DFT results

With DD-RSH-CAM, we obtain for Ag on Be's site in wurtzite BeO [P63mc] (remark: this method missed its lab check on levels) a full width at half maximum of the emission band at 300 K for electron capture at charge 0 of 0.85 eV.
Calculations on interstitial Rh in low-density vitreous SiO2 (charge q = -1, EF − E_VBM = Eg/2, mean of the per-cell minimum-energy sites) with DD-PBE0 on r2SCAN geometries (remark: not checked against measurements; the glass is a bond-switching model) yield a solution energy relative to a free Rh atom of 2.32 eV.
Calculations on an O atom (neighbours Zn at 1.88 Å (which has 3 O), Zn at 1.88 Å (3 O), Zn at 1.99 Å (3 O), In at 2.28 Å (5 O); 2.93 Å from the defect) at an O vacancy holding one H (charge +1; as H on metal; the missing O was bonded to 1 Ga and 2 Zn; nearest metals Ga at 1.9 Å, Zn at 1.9 Å, Zn at 2.5 Å, Ga at 3.3 Å and Zn at 3.4 Å) in In-Ga-Zn oxide (amorphous, 1:1:2 metal atomic ratio) with HSE06 ΔSCF on r2SCAN geometries (remark: not checked against measurements; a learned potential made the glass; without the cell's charged background, about 0.2 eV higher per unit of positive charge) yield an O 1s XPS binding energy shift vs. the mean over O atoms in the defect-free film of 0.75 eV.
Calculations on dissociation of adsorbed Ru(dmbd)(CO)3 into adsorbed Ru(CH3C(CH2)C(CH2)CH2)(CO)3 and adsorbed H on Ru(10-15) carrying 5.9 preadsorbed NH per nm² (1.69 nm² cell, dmbd: 2,3-dimethylbutadiene) with RPBE//rev-vdW-DF2 (remark: the layer rearranges into a higher form than its reference, and a lower one may exist; an adsorbed state may be short-lived; the barrier may be far too high, as the path may not begin at the reactant's lowest pose; the search may have missed a lower arrangement of the layer; further bonds break past the saddle) yield an Ea from the adsorbed reactant of 0.53 eV.
With HSE06 hybrid DFT, we obtain for Au on Si's site next to S on Si's site in diamond cubic Si [Fd-3m] (charge +1, spin 1, about C3v symmetry, nucleus: Si with 4 Si at 2.34 to 2.36 Å, 3.85 Å from the atom with the most spin, mean of 6 alike) (remark: the ground state is unsure; the isotropic part lacks core polarization) a Fermi-contact hyperfine coupling a for silicon-29 of -7.96 MHz and a b(²⁹Si) (A∥ = a + 2b) of -2.18 MHz.
Calculations on a near-interface oxygen vacancy in the a-Al2O3/SnO(001) stack (site in the amorphous Al2O3 film, 6.1 Å off interface 2, CN = 3 (Al)) with TASK (remark: one site in one model; not converged with the cell's size; a lower structure may be missing; the same calculation in HSE06 missed its lab check) yield an Et − Ev (+2/0), SnO of 0.36 eV.
With rev-vdW-DF2, we obtain for the band of the torsion of OH bonded to Si (one mode per cell) at the reacting site after the step O-H* + HfI4 → O-HfI3* + HI on α-cristobalite SiO2(101) with 4.9 single silanols per nm² (1.6 nm² cell) (remark: not checked against measurements; the product may have lower forms) an IR intensity per cell with the field normal to the surface of 0.0 km/mol.
Calculations on Mg-doped polar orthorhombic Hf0.5Zr0.5O2 (Pca2₁) with Mg on 3.12% of cation sites and charge-compensating vacancies on 1.56% of O sites (lattice-matched to the polar phase's (001) plane under +1% biaxial strain, own minimum-energy orientation, cation disorder from a single Zr16Hf15MgO63 SQS) with GGA-PBEsol (remark: not checked against measurements) yield a shortest edge length of the pseudo-cubic unit cell of 5.009 Å, a middle pseudocubic lattice parameter of 5.083 Å and a long-axis lattice parameter of the pseudocubic cell of 5.286 Å.
With HSE06 hybrid DFT, we obtain for Cr on Zr's site in monoclinic ZrO2 [P21/c] (charge +1, spin 1/2, about C1 symmetry, nucleus: O with 1 Cr at 1.62 Å and 2 Zr at 2.43 to 2.58 Å, 1.62 Å from the atom with the most spin) a p-orbital spin population in the atom's PAW sphere of -0.150 electrons.
With rev-vdW-DF2//r2SCAN+rVV10, we obtain for OH on clean 4H-SiC(11-20) (undissociated, 0.93 molecules/nm²) (remark: the same calculation in r2SCAN+rVV10 missed its lab check) an adsorption energy (negative if bound) of -4.35 eV.
Calculations on an O atom (neighbours Ga at 1.94 Å (which has 4 O), Zn at 2.05 Å (4 O), In at 2.20 Å (6 O), In at 2.22 Å (5 O); 2.48 Å from the defect) at an O vacancy holding one H (charge -1; as H on metal; the missing O was bonded to 1 In and 2 Ga; nearest metals In at 1.8 Å, Ga at 1.8 Å, Ga at 2.4 Å, Zn at 2.8 Å and In at 2.9 Å) in In-Ga-Zn oxide (amorphous, 2:3:1 metal atomic ratio) with LAK on r2SCAN geometries (remark: such values missed their lab check; a learned potential made the glass; metals trap two of the electrons, and in HSE06 such forms are almost never as stable as charge +1) yield a NQCC C_Q for ¹⁷O of 2.40 MHz and an asymmetry parameter η of the electric field gradient tensor of 0.21.
With PBE0-D3(BJ)/SMD//B3LYP-D4, we obtain for the aqueous cleavage of the Si-N bond of Si(CH3)2(NH2)-NHSiH3 (a cluster model of SiCN) by HF with HCl (3 further explicit waters, etchant at 1 mol/L, its parts already together, associative path) (remark: this method missed its lab check; in ωB97M-V/SMD it lies below a neighboring minimum, so is no barrier from that side) a Gibbs free energy of the second transition state (H transfer) relative to the separated reactants at 25 °C of -39.3 kJ mol⁻¹.
Calculations on an O atom (neighbours Ga at 1.88 Å (which has 4 O), Zn at 1.97 Å (4 O), In at 2.22 Å (6 O), Ga at 2.26 Å (5 O); 3.1 Å from the defect) at an O vacancy holding two H (charge 0; as two H on metals; the missing O was bonded to 2 Ga and 2 Zn; nearest metals Zn at 1.9 Å, Ga at 2.0 Å, Ga at 2.1 Å, Zn at 2.4 Å and Zn at 3.4 Å) in amorphous In-Ga-Zn oxide (In:Ga:Zn = 1:3:2) with r2SCAN ΔSCF (remark: not checked against measurements; a learned potential made the glass) yield an O 1s XPS binding energy shift vs. the mean over O atoms in the defect-free film of -0.02 eV.
With r2SCAN+rVV10, we obtain for a gain peak (mostly the umbrella of CH3 bonded to C) in the infrared difference spectrum (after less before, reacting groups only, field normal to the surface, 20 cm-1 line width) of the step Ge-H* + Hf(NEtMe)4 → Ge-Hf(NEtMe)3* + HNEtMe on Ge(100)-(2×1):H with one H bonded to each Ge of every dimer (simulation cell of 1.3 nm²) (remark: not checked against measurements; the product may have lower forms) a ΔIIR gained per cell (equal-height single line) of 15 km/mol.
With r2SCAN + defect scattering theory, we obtain for interstitial C in Cu2Al3 [P-3m1] (having pushed one Cu off its site) (remark: not checked against measurements; less reliable, as a host atom has left its site) a direction-averaged residual resistivity per atomic percent in the dilute limit of 39.4 μΩ cm per at.%, an a-axis residual resistivity per atomic percent in the dilute limit of 35.2 μΩ cm per at.% and a residual resistivity increase per at.% of defects along [001], dilute limit of 47.8 μΩ cm per at.%.
With r2SCAN meta-GGA, we obtain for non-polar orthorhombic (Pbcn) HfO2 with Nd on 6.25% of the cation sites and compensating vacancies on 1.56% of the O sites (clamped to the polar phase's (001) plane at -2% biaxial strain, in its own lowest orientation, one quasi-random Hf30Nd2O63 cell) (remark: not checked against measurements) a total energy difference with respect to the Pca2_1 ferroelectric film of 9.0 meV per formula unit.
Calculations on C on O's site next to F on O's site in alpha-Al2O3 [R-3c] (charge -3, atom: C with 5 Al at 1.89 to 2.07 Å, part of the defect) with r2SCAN ΔSCF (remark: such values missed their lab check; less sure, as charge may have moved towards the hole) yield a C 1s core-level binding energy shift relative to substitutional C on the Al site in charge state +1 of -13.15 eV and a final-state component of the C 1s CLS (vs. C_Al with q = +1) of -0.76 eV.
With r2SCAN+rVV10, we obtain for HF-covered tetragonal SrTiO3(001), TiO2-terminated, at 0.8 HF per nm², starting from the bare surface (cell area 1.21 nm²) a q_Ti from Bader analysis before modification, averaged over surface Ti that will bond to 1 added F of 2.29 e, a mean Bader charge of surface Ti bonded to 1 added F, after modification of 2.39 e, an initial mean bond distance to back-bonded O neighbors, intact bonds, for surface Ti that takes up 1 added F of 1.929 Å and an avg. Ti-O back bond length, modified surface, intact bonds, surface Ti with 1 added F of 2.023 Å.
With PBEsol on r2SCAN geometries, we obtain for bismuth interstitial in amorphous TaN (relaxed from the largest voids, site-averaged) (remark: the same calculation in r2SCAN missed its lab check; a learned potential made the glass; other atoms move most in some hops; an estimate, as the glass settled further at some sites; single hops understate the barrier to diffusion) an insertion energy at the transition state of the easiest hop, with respect to bulk Bi of 5.12 eV.
Calculations on the homogeneous gas-phase protolytic reaction between Si(CH3)4 and HBr producing SiBr(CH3)3 and CH4 with ωB97M-V//ωB97X-D3(BJ) yield a ΔH of reaction at 298 K of -110.0 kJ mol⁻¹, a ΔrG(100 °C, 1 bar) of -112.3 kJ mol⁻¹, a ΔrG(200 °C, 1 bar) of -112.6 kJ mol⁻¹, a ΔrG(300 °C, 1 bar) of -112.8 kJ mol⁻¹ and a ΔrG(400 °C, 1 bar) of -112.8 kJ mol⁻¹.
With LAK on r2SCAN geometries, we obtain for an H atom (neighbours Ga at 1.78 Å (which has 4 O), In at 1.84 Å (5 O); nearest O at 2.47 and 2.48 Å) at an O vacancy with one H 4.2 Å away (charge -1; as H on metal; the missing O was bonded to 1 In and 2 Ga; the metals nearest to the vacant site are Zn at 1.7 Å, In at 1.8 Å, In at 2.3 Å, In at 2.4 Å and Ga at 3.5 Å) in In-Ga-Zn oxide (amorphous, 4:1:1 metal atomic ratio) (remark: such values missed their lab check, which had only other elements; a learned potential made the glass; metals trap two of the electrons, and in HSE06 such forms are almost never as stable as charge +1) a ²H QCC (C_Q) of 0.073 MHz and an asymmetry parameter η of the electric field gradient tensor of 0.15.
Calculations on rhodium interstitial in amorphous CaMgSi2O6 (charge q = -1, EF − E_VBM = Eg/2, mean of the per-cell minimum-energy sites) with r2SCAN+rVV10 on r2SCAN geometries (remark: not checked against measurements; a learned potential made the glass) yield a formation energy in the Rh-rich limit (bulk Rh reference) of 3.43 eV and a solution energy relative to a free Rh atom of -2.36 eV.
Calculations on interstitial H in the HfO2/Si(001) interface region (0.8 Å into the amorphous HfO2 from interface 2, the lower (001) face of Si against HfO2, bonded to 1 O at charge +1, bonded to 2 Hf at charge -1) with HSE06 hybrid DFT (remark: one site in one model; one charge is only metastable; its rebonding leaves an atom further out short of a bond; this method missed its lab check; includes rebonding) yield an energy level above the valence band of silicon for a vertical change of charge state from 0 to +1 of -0.24 eV, a structural relaxation energy after vertical charging, q = 0 to q = +1 of 2.35 eV and a total mass-weighted displacement, +1/0 of 8.7 amu^½ Å.
Calculations on the oxidation of the Ge–Si bond in Ge(OH)3-SiH3 (a cluster model of SiGe) by aqueous H2O2 in the presence of HF (+3 explicit H2O, [preassociated etchant] = 1 M, stepwise oxidation) with B3LYP-D4/C-PCM (remark: this method missed its lab check; ωB97M-V's barriers for Ge and SiGe are far above those from measured etch rates) yield a Gibbs free energy increase at 25 °C between the two points that define the ωB97M-V barrier of 71.3 kJ mol⁻¹.